DFT results

| crystal | symmetry | system | functional | remark | result |
|---|---|---|---|---|---|
| adsorbate-free CoSi$_{2}$(111) cut to expose an intact Si-Co-Si sandwich layer | - | surface Si atom (bonded to H, 3 Co and 3 Si; 0.1 Å below the adsorbate-free surface's top heavy atom) beside reacted SiH2(NHtBu)2 (split into C8H21N2Si (on Co and Si) and H (on Co and Si)), coverage 0.91 per nm² | r2SCAN on r2SCAN+rVV10 geometries | other products may be lower | Bader charge of Si (ground state) 0.91 e; Bader charge of Si (with the core hole, counting its charge) -0.23 e |
| pristine p(2×2)-reconstructed Si(100) with buckled dimers | - | surface Si atom (bonded to 3 Si, and to S of the adsorbate; 0.2 Å below the adsorbate-free surface's top heavy atom) beside reacted H2S (split into SH (on Si) and H (on Si)), coverage 0.85 per nm² | r2SCAN on r2SCAN+rVV10 geometries | other products may be lower | Bader charge of Si (ground state) 0.62 e; Bader charge of Si (with the core hole, counting its charge) -0.68 e |
| beta-Si$_{3}$N$_{4}$ | #176 | carbon–vacancy defect pair (CSi–VN), charge +3, on the N site with 3 Si at 1.73 Å | DFT (r2SCAN) | - | Bader charge of Si (mean over 2 atoms 3.2 Å from the defect's centre, the higher in value of 2 sorts there) 3.08 e; Bader charge of N (one atom 3.3 Å from the defect's centre) -2.30 e; Bader charge of Si (mean over 2 atoms 3.4 Å from the defect's centre) 3.08 e; Bader charge of N (one atom 3.9 Å from the defect's centre) -2.29 e |
| CH$_{3}$-terminated amorphous SiO$_{2}$ (4.1 Si-CH$_{3}$ nm⁻²) | - | surface Si atom (bonded to 3 O, and to O of the adsorbate; 2.0 Å below the adsorbate-free surface's top heavy atom) beside reacted 2,2,6,6-tetramethyl-3,5-heptanedione (enol) (turned into C12H23O2 (with CH3 from the slab, on Si)), coverage 0.34 per nm² | r2SCAN on r2SCAN+rVV10 geometries | one small patch, and a learned potential made the glass; other products may be lower | Bader charge of Si (ground state) 3.23 e; Bader charge of Si (with the core hole, counting its charge) 3.49 e |